Q: What does PBEsol give for Fe3Ge (space group Fm-3m) (remark: doubtful)?
A: The net spin magnetization integrated over the cell is 20.42 Bohr magnetons.

Task: estimate the HSE06 result for Fe-site vanadium in rhombohedral LiLa2FeO6 (space group R-3, rhombohedral) (on 1 of 4 sublattice sites) (remark: not the ground state).
Answer: calculated widest DOS gap near the Fermi level EF 2.565 eV, calculated E_LUMO − E_HOMO 2.565 eV, net spin magnetization integrated over the cell 9 Bohr magnetons and highest spin moment of any atom 2.742 Bohr magnetons

Task: estimate the PBEsol result for a neutral Ga vacancy (5-fold site) in triclinic SrAg3Ga9 (space group P-1, triclinic) (supercell of 26 atoms) (remark: doubtful: a label or description may not fit the structure that was computed).
Answer: mean density of states in a window of roughly ±0.4 eV centred on EF 0.336 states/eV per atom

Task: estimate the sX-LDA result for Fr3FeF6 (space group Fm-3m).
Answer: magnetic moment per atom 0.5 Bohr magnetons per atom

Q: What does r2SCAN give for a neutral Te vacancy (site 5 of 7) in Ge2Sb4STe7 (space group Cm) (42-atom cell, from the pure elements) (remark: doubtful: it includes the strain energy of another functional's geometry)?
A: The energy of formation is 1.0 eV.

Q: What does r2SCAN+SOC give for cubic Ba3Ru4Ga4 (space group I-43m, cubic)?
A: The formation enthalpy is -0.3 eV per atom.

Q: What does HSE06 give for a neutral O vacancy (site 10 of 14) in alpha-Y2Si2O7 (space group P-1) (44-atom cell)?
A: The calculated widest DOS gap near the Fermi level EF is 4.762 eV and the calculated E_LUMO − E_HOMO is 4.762 eV.

Task: estimate the rVV10 result for a neutral Te vacancy (site 3 of 3) in Hf2Pt2Se5Te3 (space group Pm) (24-atom cell, from the pure elements).
Answer: energy of formation 1.5 eV

Q: What does PET-OMat-S (machine-learned potential) give for tetragonal Hf2Pd3Ag (space group P4mm, tetragonal)?
A: The compression modulus is 143 GPa.

Q: What does HSE06 give for orthorhombic Sc2InN3 (010) (space group Pmmn, orthorhombic) (t_film = 6.8 Å)?
A: The specific surface energy is 1.1 J/m2.

Q: What does PET-MAD-S 1.6+D3(BJ) (machine-learned potential) give for a neutral S-on-Te antisite defect (next to 1 Hg and 3 Zn) in monoclinic HgZn4S2Te3 (space group Cm, monoclinic) (30-atom cell, chemical potentials of the pure elements)?
A: The energy of formation is -0.7 eV.

Task: estimate the LDA result for monoclinic Ca4Ag4Te4I3Cl (space group Cm, monoclinic) (remark: doubtful: it includes the strain energy of another functional's geometry).
Answer: formation enthalpy -1.2 eV per atom

Task: estimate the optB86b-vdW result for Ti2Pd2GaBi (space group I-42d).
Answer: hole effective mass mh* harmonically averaged over directions 1.009 m_e

Task: estimate the r2SCAN result for Ba-site Sr (site 2 of 2) in trigonal Ba3Cu4P4 (space group P-3m1, trigonal) (on 1 of 9 sublattice sites).
Answer: mean density of states in a window of roughly ±0.4 eV centred on EF 0.402 states/eV per atom

Q: What does PBEsol give for Re substituting for Si in NiSi2 (space group Fm-3m) (1 in 32)?
A: The mean density of states in a window of roughly ±0.4 eV centred on EF is 0.334 states/eV per atom.

Q: What does r2SCAN give for the (110) surface of V2WRh (space group P4/mmm) (6.4 Å film)?
A: The mean NN distance is 2.559 Å, the film thickness (nucleus to nucleus) is 4.251 Å and the smallest interatomic separation is 2.515 Å.